r²SCAN+U run on Cr2PtMnO8 in Cmmm, No. 65 finished: theoretical energy band gap = 0.00 eV